First-principles data

## a-InGaZnO4 cooled at a rate of 270 × 10¹² K/s, 12 O atoms (those within 4 Å of the defect) at an O vacancy (charge 0; the missing O was bonded to 1 In, 1 Ga and 2 Zn; nearest metals Ga at 1.7 Å, In at 1.8 Å, Zn at 2.5 Å, Zn at 2.6 Å and Ga at 3.4 Å)
DFT-r2SCAN results
remark: not checked against measurements; a learned potential made the glass
mean initial-state ΔEB(O 1s) relative to the same atoms with no defect: 0.04 eV